Computed values

When the band of the symmetric C-H stretch of CH3 bonded to C (one mode per cell) at the reacting site after the step O-H* + SiMe3(OEt) → O-SiMe2(OEt)* + CH4 on (101)-oriented alpha-cristobalite SiO2 with 4.9 Q3 Si-OH surface sites per nm² (supercell cross-section 1.6 nm²) is calculated with r²SCAN+rVV10 (remark: not checked against measurements; the product may have lower forms), the absolute IR intensity A per cell (E-field perpendicular to the surface) is 0.5 km/mol. We ran rev-vdW-DF2 on the band of the Mo-O stretch of O bonded to Ga and Mo (mixed with the Ga-O stretch of O bonded to Ga and Mo; bend of OH bonded to two Zn; one mode per cell) at the reacting site before the step O-H* + O-MoO2Cl* → (O)2MoO2* + HCl (earlier: MoO2Cl2 binds at O-H and loses Cl as HCl) on amorphous InGaZnO4 with a surface OH density of 6.9 nm⁻² (supercell cross-section 1.2 nm²) (remark: not checked against measurements; one small patch, and a learned potential made the glass) and found that its absolute IR intensity A per cell (E-field perpendicular to the surface) is 8.9 km/mol. We ran PBEsol on the band of the O-H stretch of OH bonded to two Hf (one mode per cell) at the reacting site after the step O-H* + O-MoO2Cl* → (O)2MoO2* + HCl (earlier: MoO2Cl2 binds at O-H and loses Cl as HCl) on hydroxylated monoclinic HfO2(-111) with terminal and bridging OH densities of 2.3 and 2.3 nm⁻² respectively (supercell cross-section 1.3 nm²) (remark: not checked against measurements; other bonds also changed, which the equation doesn't show; the product may have lower forms) and found that its absolute IR intensity A per cell (E-field perpendicular to the surface) is 34 km/mol. When the band of the scissor of GeH2 bonded to two Ge (one mode per cell) at the reacting site after the step Ge2H6(g) → Ge2H5* + H* (at the two atoms of one dimer (bare Ge and bare Ge)) on Si(001)-2×1 with all other surface sites capped by H (supercell cross-section 2.4 nm²) is calculated with rev-vdW-DF2 (remark: not checked against measurements; the product may have lower forms), the absolute IR intensity A per cell (E-field perpendicular to the surface) is 26 km/mol.